formula  space group  system  method  remark  result
intermetallic Mg3Y3Zn2Al  -  (10-10) thin film, thickness ≈ 13 Å, indices referred to the ordered cell, La substituted for the outermost Y  r²SCAN  doubtful: the cells may differ in a second way, such as a distortion that only some of them made, so their differences needn't come from the stated change  vacuum work function 2.65 eV
intermetallic W6IrAl  Pm-3  Hg_Al defect, 1 out of 4  SCAN  -  density of states N(E) averaged over approximately EF ± 0.4 eV 0.717 states/eV per atom
HfGe2 (hafnium germanide)  P3212  Ta_Hf defect, 1 out of 9  r²SCAN  -  substitution energy 0.57 eV
intermetallic CeAgPb(10-10) surface  P63mc  8.4 Å thin film  HSE06  doubtful: it includes the strain energy of another functional's geometry  surface energy per unit area 1.14 J m⁻²